Simulation summary

At the r2SCAN meta-GGA level, Ca3Pt3Ga8 in No. 12 shows a ħω_p of 3.67 eV, a √⟨v_F²⟩ of 5.33 ×10⁵ m/s, a resistivity–mean free path product (ρλ) of 21.6 ×10⁻¹⁶ Ω m², a minimum unscreened plasma frequency of 2.55 eV, a largest principal plasma frequency of 4.85 eV and a product of resistivity and electron mean free path along the most favourable axis of 12.5 ×10⁻¹⁶ Ω m².
According to r2SCAN meta-GGA, PdAl2 in No. 139 has an interband part of Im ε(ω) at a photon energy of 3 eV of 18 and an interband part of Im ε(ω) at a photon energy of 5 eV of 8.0.
At the r2SCAN meta-GGA level, K2Na3TlO4 in No. 58 shows a CBM effective mass of 0.44 m_0.
At the r2SCAN meta-GGA level, Sc3SiN2 in P63/mmc shows an interband part of Im ε(ω) at a photon energy of 0.5 eV of 27, an interband part of Im ε(ω) at a photon energy of 0.75 eV of 25, an interband part of Im ε(ω) at a photon energy of 1 eV of 24, an interband part of Im ε(ω) at a photon energy of 1.25 eV of 25, an interband part of Im ε(ω) at a photon energy of 1.5 eV of 20 and an interband part of Im ε(ω) at a photon energy of 2 eV of 12.
At the r2SCAN meta-GGA level, Ca4Pd3 in No. 166 shows an interband part of Im ε(ω) at a photon energy of 3 eV of 5.3 and an interband part of Im ε(ω) at a photon energy of 5 eV of 4.0.
At the r2SCAN+U level, Sr4Fe3ReO12 in Im-3m shows a main component Vzz of the EFG tensor at Re of 0.00 ×10²¹ V/m².
At the r2SCAN meta-GGA level, NaNdCu2F8 in I422 shows a separation of the two highest valence bands in the VBM spin channel of 0.00 eV.
At the r2SCAN+rVV10 level, CdInPuCl6 in P-31c shows a magnetisation μ0M of 0.21 T.
At the r2SCAN+rVV10 level, Ca2AuTe in No. 63 shows a Fermi-level density of states g(EF) in the presence of SOC of 0.46 per eV per atom.
At the r2SCAN+U level, MgSnVF6 in No. 163 shows a magnetisation μ0M of 0.28 T.
According to r2SCAN+rVV10 shifted to the HSE06 gap, SrPaUS6 in No. 163 has a computed E_onset − Eg of 0.56 eV, a direct-transition absorption onset at α = 10 × 10⁴ cm⁻¹ of 3.37 eV, an α at 589 nm (direct transitions only) of 0.00 per μm and a theoretical maximum power conversion efficiency of a 0.5 μm thick solar cell from direct absorption of 5.5 %.
At the r2SCAN meta-GGA level, SrPtGaAl2 in I4mm shows a cell volume per atom of 20.3 Å3/atom.
At the r2SCAN+rVV10 level, La5Zn2O2 in No. 46 shows a number of 5d electrons per lanthanum atom in filled states of 2.1, a mean energy of the filled lanthanum 5d states measured from the Fermi level of -1.85 eV, a number of 4f electrons per lanthanum atom in filled states of 0.2, a mean energy of the filled lanthanum 4f states measured from the Fermi level of -2.48 eV, a number of 3d electrons per zinc atom in filled states of 9.9 and a mean energy of the filled zinc 3d states measured from the Fermi level of -7.18 eV.
According to r2SCAN meta-GGA, HfBeSi in P63/mmc has a Fermi-level density of states g(EF) in the presence of SOC of 0.10 per eV per atom and an atomisation energy per atom including spin-orbit effects of 5.51 eV/atom.
According to r2SCAN shifted to the HSE06 gap, DyCuS2 in No. 62 has a RI at 589 nm (along a) of 2.68, an index of refraction along b at a wavelength of 589 nm of 2.86 and a refractive index for 589 nm light polarised parallel to the c-axis of 2.87.
At the r2SCAN meta-GGA level, Mg2Ni5P3 in No. 36 shows a ρλ figure of merit along the worst transport axis of 44.1 ×10⁻¹⁶ Ω m².
According to r2SCAN + SOC, ZnGeF4 in No. 15 has a valence-band spin splitting of 0.00 meV, a VB spin-splitting coefficient α of 0.00 eV Å, a spin-splitting energy ΔE (CB) of 0.00 meV and a CB spin-splitting coefficient α of 0.00 eV Å.
According to r2SCAN+rVV10, Cs2Y2UTe6 in C2/m has an electron DOS mass mde of 6.3 m_0, a Nc at 300 K of 3.9e+20 per cm³, an energy of the next same-spin conduction band above the lowest conduction band of 0.01 eV, a mh* of 9.6 m_0, a hole density-of-states effective mass of 9.6 m_0 and an effective DOS Nv (T = 300 K) of 7.5e+20 per cm³.
According to r2SCAN+rVV10, C3H5CdCl3N2 in C2/c has a hole mass along the a-axis of 0.90 m_0 and a hole effective mass along the b axis of 4.8 m_0.
At the r2SCAN meta-GGA level, Pd6AlSb in No. 123 shows a nearest-neighbour bond length d(Pd–Al) of 2.74 Å, a closest Pd–Pd contact distance of 2.74 Å and a nearest-neighbour bond length d(Pd–Sb) of 2.79 Å.
At the r2SCAN+rVV10 level, Ac6CdGe2S14 in No. 143 shows a mean Bader atomic volume of cadmium of 16.7 Å³, a mean Bader atomic volume of actinium of 24.0 Å³, a mean Bader atomic volume of germanium of 12.2 Å³ and a mean Bader atomic volume of sulfur of 28.8 Å³.
At the r2SCAN+U+rVV10 shifted to the HSE06 gap level, PbMnI4 in C2/m shows a long-wavelength refractive index of 2.34, a clamped-ion dielectric permittivity ε(∞) of 5.49, an optical constant n at 589 nm of 2.49, a long-wavelength refractive-index anisotropy of 0.140, a double refraction for 589 nm light of 0.183 and an Abbe coefficient of 12.
According to r2SCAN meta-GGA, Pd6Cu5Au in No. 65 has a formation energy from the elements of -0.10 eV/atom.
At the r2SCAN meta-GGA level, BaTm2O4 in No. 62 shows a number of 5p electrons per barium atom in filled states of 5.9, a barium 5p band centre (filled states only, valence band top at zero) of -10.60 eV, a number of 5d electrons per thulium atom in filled states of 1.3, a thulium 5d band centre (filled states only, valence band top at zero) of -2.00 eV, a number of 2p electrons per oxygen atom in filled states of 5.1 and an oxygen 2p band centre (filled states only, valence band top at zero) of -1.38 eV.
According to r2SCAN meta-GGA, TbErCu2O4 in P-3m1 (remark: 4f levels left out) has a computed VBM–CBM gap of 2.96 eV.
At the r2SCAN meta-GGA level, Mg6RhAu2 in No. 164 shows a R at λ = 450 nm of 69 %, a R at λ = 550 nm of 68 %, a R at λ = 633 nm of 69 % and a R at λ = 650 nm of 69 %.
At the r2SCAN meta-GGA level, Ni5Pt in Cmmm shows a cell volume per atom of 11.4 Å3/atom.
At the r2SCAN meta-GGA level, ScRhPtCu in No. 216 shows an unscreened Drude ħω_p of 4.78 eV, an energy of the lowest plasmon mode of 12.07 eV, an interband absorption onset energy of 0.35 eV, a localised surface plasmon Q factor (−ε1/ε2) for 633 nm light of 0.18, a fraction of incident sunlight absorbed by an opaque specimen of 40 % and a daylight transmittance of a 10 nm film of 22 %.
According to r2SCAN+rVV10, YAgTe2 in No. 5 has a number of 4d electrons per silver atom in filled states of 9.9, a silver 4d band centre (filled states only, valence band top at zero) of -4.17 eV, a number of 4d electrons per yttrium atom in filled states of 1.9, a number of 5s electrons per tellurium atom in filled states of 1.7, a tellurium 5s band centre (filled states only, valence band top at zero) of -11.09 eV and a number of 5p electrons per tellurium atom in filled states of 4.7.
At the r2SCAN meta-GGA level, NbWRh6 in No. 187 shows an elastic shear modulus of 146 GPa, a tensile modulus of 376 GPa, a Poisson's ratio of 0.29, a crystallographic density Dx of 13 g/cm^3, a K of 294 GPa and a universal anisotropy factor AU of 0.10.
At the HSE06 hybrid DFT level, NiTa2O6 in No. 60 shows a computed minimum direct band gap of 4.96 eV and a computed energy gap including spin-orbit interaction of 4.65 eV.
According to r2SCAN meta-GGA, SrLa2Ir in No. 166 has a magnetic moment per atom of 0.05 μB/atom.